DFT results

- TmMg3Au2 [Pmc21]: r2SCAN, for the best-conducting or the mean polarisation lowest plasmon energy ħω_p (highest-conductivity or averaged polarization) 11.85 eV
- Y3Zr2N4 [P-3m1]: r2SCAN, for the best-conducting or the mean polarisation (remark: above a zero of ε1 at 2.71 eV that is too damped to count) lowest plasmon energy ħω_p (highest-conductivity or averaged polarization) 13.95 eV
- rock-salt HfN [Fm-3m]: r2SCAN, for the best-conducting or the mean polarisation lowest plasmon energy ħω_p (highest-conductivity or averaged polarization) 3.57 eV
- Ta6SiC3 [P21/m, No. 11]: r2SCAN, for the best-conducting or the mean polarisation (remark: above a zero of ε1 at 1.22 eV that is too damped to count) lowest plasmon energy ħω_p (highest-conductivity or averaged polarization) 22.24 eV